We ran ωB97M-V//r²SCAN+rVV10 with a CCSD(T) cluster correction on the reaction Si2H6(g) + H* → Si2H5* + H2(g) (exchange with a surface group; the molecule's Si atom gives one of its own H atoms to the leaving group, and takes the surface's) at a surface Sn atom next to Ge on Ge(001)-(2×1):H (surface cell area 2.56 nm²) (remark: not checked against measurements) and found that its E_a (relative to the adsorbed state) is 2.39 eV, its apparent barrier referenced to separated reactants is 1.93 eV, its reverse barrier from the adsorbed products is 2.58 eV and its effective energy barrier including the desorption step (largest climb from any state to any later state) is 2.39 eV.
We ran rev-vdW-DF2 on the surface reaction AlCl₂* + CuCl* → AlCl₃* + Cu* on an Al/Cu-terminated θ-CuAl₂(101) slab (remark: this method missed its lab check; only an estimate, as no saddle converged) and found that its E_TS − E_IS, with the reactants adsorbed separately as the initial state is 0.43 eV.
When diffusion of the pair of substitutional Zn and a vacancy on Ni sites along the Σ5 (310)[001] symmetric tilt grain boundary in CsCl-type NiAl is calculated with r2SCAN (remark: not checked against measurements; a lower path may exist), the energy barrier to migration along [001] is 1.47 eV, the energy barrier to migration along [1-30] is 3.65 eV, the excess migration barrier over bulk for the easiest direction is -1.36 eV and the migration barrier in the easiest direction minus the bulk's, plus the segregation energy is -2.48 eV.
When the S_{O}–Sr_{Hf} complex in monoclinic HfO₂ (charge -1, spin 1/2, on the O site with 3 Hf at a mean 2.08 Å, about C1 symmetry, nucleus: Hf with 7 O at 2.06 to 2.25 Å and 1 S at 2.73 Å, 2.73 Å from the atom with the most spin) is calculated with HSE06 (remark: this charge is never the stable one), the integrated spin magnetization in the atom's Voronoi volume is -0.007 electrons and the d-orbital spin population in the atom's PAW sphere is -0.006 electrons.
When the point defect Pb_{Zn} in ZnO (N↑ − N↓ equivalent to 1 μB at q = +1 and 0 μB at q = 0) is calculated with HISS (remark: this method missed its lab check), the (+/0) CTL above the VBM is 1.96 eV and the (+/0) CTL below the CBM is 1.50 eV.
When the band of the Al-C stretch of CH3 bonded to Al (mixed with the skeletal bend at Al bonded to C and three O; rock of CH3 bonded to Al; one mode per cell) at the reacting site before the step O-AlMe(OiPr)* + H2O → O-Al(OH)(OiPr)* + CH4 (earlier: AlMe2(OiPr) monomer binds at O-H and loses Me as CH4) on amorphous InGaZnO₄ surface carrying 6.9 × 10¹⁴ OH/cm² (1.2 nm² supercell) is calculated with r²SCAN+rVV10 (remark: not checked against measurements; one small patch, and a learned potential made the glass), the infrared band strength per cell for out-of-plane polarisation is 24 km/mol.
When the point defect Re_{Al} in AlN (total magnetic moment 1 μB for q = -1 and 0 μB for q = -2, metastable configuration at q = -1) is calculated with DD-r²SCAN (remark: a lower electronic state was found; such values missed their lab check), the free-to-bound emission linewidth at 0 K (hole capture in charge state -2) is 0.47 eV.
We ran HSE06 on a Ge vacancy near the interface of GeO2 on Ge(001) (0.9 Å into the Ge from interface 1, at a site bonded to 2 Ge + 2 O) (remark: one site in one model; one charge is only metastable; the defect moves or rebonds away from this site; includes a wider rearrangement of the stack; not converged with the cell's size; this method missed its lab check) and found that its (-2/-4) charge transition level above the VBM of amorphous GeO₂ is 4.45 eV, its trap depth below the conduction band of amorphous GeO₂, -2/-4 transition is 0.73 eV, its ε(-3/-4) − E_VBM, Ge is 0.90 eV, its distance of the (-3/-4) trap level below E_C of Ge is -0.23 eV, its (-3/-4) charge transition level above the VBM of amorphous GeO₂ is 4.45 eV and its trap depth below the conduction band of amorphous GeO₂, -3/-4 transition is 0.74 eV.
We ran r²SCAN+rVV10 on r²SCAN geometries on an additional gold atom in the amorphous HfSiO₄ matrix (q = +2, E_F = E_g/2 above the VBM, average of the lowest-energy sites of all cells) (remark: not checked against measurements; a learned potential made the glass) and found that its E_sol vs. bulk Au is 3.58 eV and its solution energy relative to a free Au atom is -0.24 eV.
We ran harmonic transition-state theory on optB88-vdW//rev-vdW-DF2 on the bond-breaking step that turns adsorbed SiH₃F into adsorbed SiH₃ plus fluorine adatom on Si/Ti-terminated Ti₅Si₃(0001) (remark: the same calculation in rev-vdW-DF2 missed its lab check on barriers; the program warned about an electronic state; it probably has a faster way to split) and found that its log10 of the forward rate constant in s⁻¹ at 200 °C is 9.9, its log10 of the forward rate constant in s⁻¹ at 300 °C is 10.5, its log10 of the forward rate constant in s⁻¹ at 400 °C is 10.9, its log10 of the site-normalized backward rate constant in s⁻¹ at unit coverages, 300 °C is 0.8 and its reactive sticking coefficient at 300 °C (log10) is 0.0.
When the reaction Ta-N-H* + TiCl4 → Ta-N-TiCl3* + HCl (next cycle's ligand exchange; following N-H* + TaCl5 → N-TaCl4* + HCl and then N-TaCl4* + NH3 → N-TaCl3(NH2)* + HCl and then N-TaCl3(NH2)* + NH3 → N-TaCl2(NH2)2* + HCl and then N-TaCl2(NH2)2* + NH3 → N-TaCl(NH2)3* + HCl and then N-TaCl(NH2)3* + NH3 → N-Ta(NH2)4* + HCl; the grafted Ta is bonded to one NH of the surface) on NH₂/NH-terminated β-Si₃N₄(0001) (6.0 and 6.0 nm⁻², respectively) (1.50 nm² surface cell) is calculated with r²SCAN+rVV10 (remark: this method missed its lab check on barriers; a higher saddle may lie on the way; the saddle covers only a later part of the step; the saddle covers only part of the step), the reverse barrier from the adsorbed products is 0.02 eV.
When cyclo[CCH(O)CH2CH2CCHCHCH] adsorbed on Rh(100) is calculated with r²SCAN+rVV10//rev-vdW-DF2 (remark: the same calculation in rev-vdW-DF2 missed its lab check), the formation energy w.r.t. H₂O(g) + CH₄(g) + H₂(g) is 7.35 eV.
When an isolated Ag adatom on Ni(111) under 1.5% biaxial compressive strain is calculated with transition-state theory on r²SCAN+rVV10 with RPBE's prefactor (remark: not checked against measurements; only a scale, as the barrier is under 3 kT), the surface-diffusion hop rate per path, lowest-barrier direction, 25 °C is 1.5e+11 s⁻¹, the surface-diffusion hop rate per path, lowest-barrier direction, 100 °C is 2.2e+11 s⁻¹, the surface-diffusion hop rate per path, lowest-barrier direction, 250 °C is 3.4e+11 s⁻¹ and the surface-diffusion hop rate per path, lowest-barrier direction, 400 °C is 4.3e+11 s⁻¹.
We ran B3LYP-D4/C-PCM on H₃PO₄-assisted hydrolysis of the Si–H bond of the silicon cluster model Si(SiH₃)₂F-H in aqueous solution (with 3 extra explicit water molecules and 1 M etchant, via an associative route) (remark: this method missed its lab check) and found that its free-energy increase ΔG at 25 °C between the two states identified by ωB97M-V as setting the barrier is 91.0 kJ mol⁻¹.
When gas-phase silyl group transfer between VOCl₃ and SiHCl₃ producing VO(SiCl₃)Cl₂ and HCl is calculated with ωB97M-V//ωB97X-D3(BJ) (remark: not checked against measurements), the ΔH‡(298 K) relative to separated reactants on the singlet surface is 170.7 kJ mol⁻¹.
We ran ωB97X-D3(BJ) on SiI(CH₃)₃ + HI → SiI₂(CH₃)₂ + CH₄ (gas-phase protonolysis) and found that its newly formed Si–I bond distance in product 1 is 2.43 Å, its MBO of the newly formed Si–I bond in product 1 is 1.14, its Hirshfeld atomic charge of silicon in product 1 is 0.30 e, its length of the newly formed H–C bond in the second product is 1.10 Å and its BO_Mayer(H–C) of the new bond in product 2 is 1.00.
When Be on In's site next to Si on In's site in zinc-blende InP in F-43m (charge 0, Cs symmetry) is calculated with HSE06 at r²SCAN's lattice (remark: further local modes may be missing; the cell may be too small), the mean bond length d_Be–P from the defect Be to its 3 nearest P atoms (64-atom host supercell, 1×1×1 k-mesh) is 2.265 Å and the mean bond length d_Si–P from the defect Si to its 4 nearest P atoms (64-atom host supercell, 1×1×1 k-mesh) is 2.327 Å.
We ran LAK ΔSCF on r²SCAN geometries on a Zn atom (neighbours O at 1.97, 2.01, 2.02 and 2.02 Å; nearest metal Zn at 2.93 Å; 2.94 Å from the defect) at interstitial H (charge +1; as a hydroxyl; nearest metals Zn at 2.3 Å, Zn at 2.4 Å, Zn at 2.5 Å, Zn at 2.5 Å and Zn at 2.8 Å) in amorphous In-Zn oxide (In:Zn = 1:5) (remark: not checked against measurements; a learned potential made the glass; without the cell's charged background, about 0.2 eV higher per unit of positive charge) and found that its zinc 2p core-level binding energy minus its mean value in the film without defects is 0.15 eV.
We ran DD-PBE0 on HSE06 geometries on interstitial Co in α-Al2O3 in R-3c (charge 0, spin 1/2, about C1 symmetry, nucleus: O with 4 Al at 1.89 to 2.00 Å, 2.37 Å from the atom with the most spin) (remark: this charge is never the stable one) and found that its isotropic ¹⁷O HFCC is -25.3 MHz, its uniaxial hyperfine constant b of the oxygen-17 nucleus (A∥ = a + 2b) is -4.14 MHz, its ¹⁷O nuclear quadrupole coupling e²Qq/h is 1.72 MHz and its integrated spin magnetization in the atom's Voronoi volume is 0.022 electrons.
When an MFM capacitor at V = 0 (film: Pca21 Hf₀.₅Zr₀.₅O₂ (001), both electrodes: TiN (111) with Ti termination) (8 cation planes thick, ordered alloy, rock-salt TiN strained to fit the film, abrupt single-domain model, polarization counted from cubic fluorite, with Pt in place of the metal of the electrode's first plane at its top interface, polarized toward the top interface, planes counted from the interface that the polarization points away from) is calculated with r²SCAN+rVV10 (remark: not checked against measurements; an electrode reconstructed), the mean Bader charge per cation in cation plane 7 is 2.67 e and the mean Bader charge per cation in cation plane 8 is 2.46 e.
We ran r2SCAN on a Zn atom (with a share of the trapped electrons; neighbours O at 2.01, 2.09 and 2.11 Å; nearest metal Ga at 2.65 Å; 1.59 Å from the defect) at an O vacancy (charge 0; the missing O was bonded to 1 In, 1 Ga and 1 Zn; nearest metals Zn at 1.6 Å, Ga at 1.6 Å, In at 2.2 Å, Ga at 3.2 Å and Ga at 3.7 Å) in amorphous In-Ga-Zn-O (In:Ga:Zn = 3:2:1) (remark: a learned potential made the glass) and found that its change in s-orbital occupation in the atomic sphere relative to the same atom in the defect-free structure is 0.05.
When zinc interstitial near the heterointerface of an amorphous Al₂O₃ film on amorphous InGa₃Zn₂O₈ (1.6 Å into the amorphous Al2O3 from interface 2, bonded to 4 O at charge +2) is calculated with HISS (remark: one site in one model; shallow levels aren't counted), the stable defect charge from VBM to CBM of amorphous InGa₃Zn₂O₈ is 2 e.
We ran DD-r²SCAN on the Be_{Ga}–Zr_{Ga} complex in monoclinic Ga₂O₃ (most favourable atomic arrangement for each defect charge) (remark: not checked against measurements) and found that its defect relaxation volume in charge state +1 at E_F = E_VBM is 2.4 Å³ and its relaxation volume of the defect with charge +1, electron chemical potential at the CBM is 9.6 Å³.
When the B_{Mg}–F_{O} complex in MgO (charge +1, spin 1/2, about Cs symmetry, nucleus: O with 6 Mg at 2.04 to 2.13 Å, 4.19 Å from the atom with the most spin, mean of 2 alike) is calculated with HSE06, the ¹⁷O HFC principal value A_ii (lowest in magnitude) is -4.52 MHz, the ¹⁷O principal hyperfine coupling constant (middle by magnitude) is -4.54 MHz, the principal component of A(¹⁷O) with the largest absolute value is -5.64 MHz and the core-polarization contribution to the ¹⁷O isotropic hyperfine coupling constant is 0.13 MHz.
We ran optB88-vdW//rev-vdW-DF2 on SiH₂I₂* → SiHI₂* + H*, Ni/Si-terminated NiSi(111), 0.6 iPr-dad nm⁻² precoverage (1.54 nm² cell, iPr-dad: 1,4-diisopropyl-1,4-diazabutadiene) (remark: not checked against measurements; an adsorbed state may be short-lived) and found that its reaction energy for separately adsorbed reactants and products is -0.18 eV.
We ran LAK on r²SCAN geometries on an In atom (bonded to 5 O; 3.50 Å from the defect) at an O vacancy (charge +2; the missing O was bonded to 1 Ga and 3 Zn; nearest metals Zn at 2.0 Å, Zn at 2.5 Å, Zn at 2.8 Å, Zn at 2.8 Å and Ga at 3.0 Å) in amorphous In-Ga-Zn-O (In:Ga:Zn = 1:3:6) (remark: such values missed their lab check, which had only other elements; a learned potential made the glass; includes a lasting rearrangement of the glass; the sign means little, as η is near 1) and found that its ¹¹⁵In quadrupole coupling C_Q (eQV_zz/h) is 247 MHz.
When the aqueous cleavage of the Ta-O bond of TaO(OH)2-OTaO(OH)2 (a cluster model of Ta2O5) by OH⁻ (2 further explicit waters, etchant at 1 mol/L, hydrolysis) is calculated with LC-ωPBE-D3(BJ)/SMD//B3LYP-D4 (remark: this method missed its lab check; in ωB97M-V/SMD it lies below a neighboring minimum, so is no barrier from that side; includes the metal's uptake of water; the metal may hold too few waters; forms with a further bridge, which can be much lower, were left out), the ΔG(TS) relative to separated reactants (Ta–O bond breaking, H transfer, 25 °C) is -72.5 kJ mol⁻¹.
We ran r²SCAN + T-matrix and Boltzmann transport on the point defect Au_{Ge} in zinc-blende Ge₀.₅Si₀.₅ in F-43m (ordered host, defect in charge state +1, excluding free-carrier scattering) (remark: this method missed its lab check on dopants that give free carriers; rough, as it's largely extrapolated to long waves; rough, as its electronic state depends on the k-points; the real, disordered material conducts heat much less well) and found that its phonon thermal conductivity at 300 K and a defect density of 1 × 10²¹ cm⁻³ is 4.82 W m⁻¹ K⁻¹.
We ran PBEsol on diffusion of interstitial Be in rutile SnO₂ (path: the lowest for long-range travel along one line, charge +2) (remark: not checked against measurements) and found that its lowest eigenvalue of the saddle-point elastic dipole tensor relative to the orientation-averaged ground state (positive for lattice expansion) is -2.7 eV, its intermediate principal value of the saddle-point elastic dipole tensor relative to the orientation-averaged ground state (positive = expansive) is -0.3 eV and its maximum eigenvalue of the elastic dipole difference P_saddle − ⟨P_gs⟩, with ⟨ ⟩ the average over orientations (positive = expansive) is 2.5 eV.
When the point defect Si_{Y} in cubic Y₂O₃ in Ia-3 (charge 0, spin 1/2, on the Y site with 6 O at a mean 2.28 Å, about C1 symmetry, nucleus: Y with 6 O at 2.20 to 2.65 Å, with the most spin) is calculated with DD-PBE0 on HSE06 geometries (remark: this charge is never the stable one), the integrated spin magnetization in the atom's Voronoi volume is 0.234 electrons.
When the reaction Pb(py)2* + 2 F* → Pb vacancy + PbF2(py)2(g) (py = pyridine) at a top Pb atom (originally bonded to 7 F) on β-PbF₂(111) surface (surface unit cell of 1.35 nm²) is calculated with ωB97M-V//r²SCAN+rVV10 (remark: not checked against measurements; a state may be metastable; crowded by its periodic images; the vacancy's form may be peculiar to r2SCAN+rVV10), the desorption energy of the etching product is 2.79 eV.
When a surface Ga atom (bonded to 3 N, and to Cl of the adsorbate; 0.1 Å below the adsorbate-free surface's top heavy atom; one of 2 alike) beside intact adsorbed HfCl4 on bare GaN(10-10) (coverage 1.01 per nm²) is calculated with r²SCAN on r²SCAN+rVV10 geometries, the ground-state Bader charge of Ga is 1.59 e and the final-state Bader charge of Ga, including the core-hole charge is 1.88 e.